First-principles data

formula  space group  method  lowest phonon frequency among zone-center optical and cell-doubling modes (dispersion-corrected r2SCAN) [cm-1]
Ag$_2$HgGeTeS$_3$  #8  r²SCAN+rVV10  15